First-principles data

formula & case & theory & remark & result \\
\hline
Si$_{0.5}$Ge$_{0.5}$(100)-2×1 with one Cl saturating the dangling bond of each dimer atom & etch step (*Ge)GeCl3 + Cl2(g) → *GeCl + GeCl4(g) (Cl2 breaking the last Ge-Ge back bond; once the site has reacted with 2 Cl2), at the Ge that starts bonded to Cl at 2.17, Cl at 2.17, Cl at 2.19 and Ge at 2.57 Å, whose 2.57 Å bond breaks, 1.22 nm² cell & r²SCAN+rVV10 & includes the strain of a crowded layer; may include the relief of strain in an etched pit; one random arrangement of the alloy & zero-point correction ΔE$_{ZPE}$ to the energy of reaction from isolated reactants to isolated products 0.02 eV \\
TiO$_2$ (rutile, P4₂/mnm, clean (110) surface) & etch step *Ti + *OH + HF(g) → *Ti-F + H2O(g) (HF turning OH into H2O; once the site has reacted with 1 HF), 1.15 nm² cell & r²SCAN+rVV10 & sensitive to the slab's thickness & reaction ZPE change, ΔZPE_rxn (separated products minus separated reactants) 0.03 eV \\